DFT results

DFT-r2SCAN predicts that Cr5B4 [Cmcm] has an enthalpy of formation of -0.24 eV/atom.
r2SCAN+U predicts that Zn2Co3O8 [P63mc] has an enthalpy of formation of -1.18 eV/atom.
r2SCAN+rVV10 gives La2PdAg2Bi4 [P4/mmm] an enthalpy of formation of -0.45 eV/atom.
r2SCAN+rVV10 gives B2 RbCl an enthalpy of formation of -2.28 eV/atom. Measurements on RbCl (B1, Fm-3m) find a formation enthalpy of -435.4 kJ/mol (298.15 K).
DFT-r2SCAN gives Cu3Si3B2 [P-1] an enthalpy of formation of 0.07 eV/atom.
r2SCAN+rVV10 gives TaWTe5 [P2_1/m] (nonmagnetic calculation) an enthalpy of formation of -0.19 eV/atom.
r2SCAN+rVV10 predicts that RuSbTe4 [Pm] has an enthalpy of formation of -0.18 eV/atom.
DFT-r2SCAN gives Sr4CaSi2 [C2/m] an enthalpy of formation of -0.42 eV/atom.